Computed values

With MACE-MPA-0 (machine-learned potential), we obtain for a neutral boron interstitial in Zr<sub>5</sub>CN<sub>4</sub> (Immm, orthorhombic) (30-atom supercell, elemental reference states) a formation energy of 3.3 eV.

Calculations on V<sub>2</sub>CrCo (P4/mmm, tetragonal) with SCAN+rVV10 yield a net magnetic moment of 0.3 μB per atom.

Calculations on InGaAl3Sb5(11-20) (#160) (8.8 Å thick film) with hybrid DFT (HSE06) yield an electron affinity of 3.9 eV.

Calculations on a gallium substitutional on mercury (5-fold site) in mercuric tellurite (P-1, triclinic) (1 of 8 replaced) with DFT (PBEsol) (remark: doubtful: the moment doesn't fit the electron count, so bands are partly filled on this k-mesh) yield a net spin moment of the cell of 0.670 μB and a largest spin moment on one atom of 0.086 μB.

Calculations on a HfZr<sub>4</sub>N(110) slab (P-1, triclinic) (11.1 Å thin film) with rev-vdW-DF2 yield a density of states within about 0.2 eV of the Fermi level of 1.017 states/eV per atom.

With DFT (PBEsol), we obtain for SrPdF6 (R-3m) a volume of 13 Å³ per atom.

Calculations on Br substituting for Te in Cu3NiTe4 (P-43m) (1 in 16) with SG4 (remark: doubtful: it includes the strain energy of another functional's geometry) yield a substitution energy of -0.5 eV.

With r2SCAN+SOC, we obtain for WMoGe<sub>2</sub>Si<sub>2</sub> (Amm2, orthorhombic) a density of states within about 0.2 eV of the Fermi level of 0.096 states/eV per atom.